HSE06 run on monoclinic Ir₂O₂F₃ [C2/c] finished: maximum absolute site-projected moment within Ir spheres = 0.31 μ_B, maximum absolute site-projected moment within O spheres = 0.23 μ_B
HSE06 run on LiBaHgF6 [P312] finished: maximum absolute site-projected moment within Hg spheres = 0.34 μ_B, maximum absolute site-projected moment within F spheres = 0.18 μ_B
HSE06 run on orthorhombic AgCuF₃ [Imma] finished: maximum absolute site-projected moment within Cu spheres = 0.86 μ_B
HSE06 run on monoclinic Na₃Ca₂ZrO₆ [C2/m] finished: maximum absolute site-projected moment within O spheres = 0.41 μ_B
HSE06 run on trigonal Rb₃Ag₂CrF₉ [P3̄m1] finished: maximum absolute site-projected moment within Cr spheres = 2.59 μ_B, maximum absolute site-projected moment within Ag spheres = 0.33 μ_B, maximum absolute site-projected moment within F spheres = 0.20 μ_B
HSE06 run on cubic Cs₂KZnF₆ [Fm3̄m] finished: maximum absolute site-projected moment within Zn spheres = 0.30 μ_B, maximum absolute site-projected moment within F spheres = 0.12 μ_B
HSE06 run on NaTeF6 [P312] finished: maximum absolute site-projected moment within Te spheres = 0.15 μ_B, maximum absolute site-projected moment within F spheres = 0.12 μ_B
HSE06 run on monoclinic CuPS₃ [C2/m] finished: maximum absolute site-projected moment within Cu spheres = 0.50 μ_B, maximum absolute site-projected moment within S spheres = 0.19 μ_B